First-principles data

When Ti2NbCo4Ge4 (Immm) is calculated with DFT-r2SCAN, the lattice parameter a is 3.690 Å, the lattice constant b is 6.500 Å, the unit-cell parameter c is 12.40 Å, the mass density is 7.980 g/cm^3, the mean nearest-neighbour (NN) spacing is 2.402 Å and the shortest Ti–neighbor distance in the first coordination shell is 2.672 Å.